| compound | space group | functional | remark | result |
|---|---|---|---|---|
| TiRu2CN2 | P-3m1, No. 164 | DFT (r2SCAN) | - | D(E) averaged from about 0.2 eV below to about 0.2 eV above E_F 0.655 states/eV per atom; direction-averaged ω_p 3.876 eV; free-carrier plasma energy in the ab plane 3.781 eV; c-axis Drude plasma frequency 4.058 eV; ρ_0λ averaged over transport directions 11.40 10⁻¹⁶ Ω m²; basal-plane resistivity scaling figure of merit (ρ_0λ) 11.84 10⁻¹⁶ Ω m² |
| La2CoSn | R3m, No. 160 | DFT (r2SCAN) | doubtful: the average over energy may be far from the value at the Fermi level itself, and can even change the other way | D(E) averaged from about 0.2 eV below to about 0.2 eV above E_F 0.894 states/eV per atom |